Simulation summary

* AlGaScN3 (P3m1): LDA hole mass (harmonic mean over directions) 0.682 m_e
* TiZrPb2O6 (Amm2): GGA-PBEsol hole mass (harmonic mean over directions) 0.550 m_e